compound, symmetry, system, theory, result
magnesium nickel oxide (Mg4NiO5), C2/m, "(100) face, film thickness 17.1 Å", PBEsol+DMFT, largest paramagnetic-state d-shell local moment at long times 1.887 Bohr magnetons; largest instantaneous d-shell magnetic moment 1.915 Bohr magnetons
CaFe2SiP, -, "(100)-cut slab, about 8 Å thick, with barium in place of the outermost calcium", PBEsol+DMFT, largest paramagnetic-state d-shell local moment at long times 1.315 Bohr magnetons; largest instantaneous d-shell magnetic moment 1.989 Bohr magnetons; quasiparticle mass enhancement 2.578